Simulation summary

InGaSe₂ [No. 160] by HSE06@PBE (remark: doubtful: the step to a band edge, which was taken from another method's bands, may not hold here) => calculated band gap 0.74 eV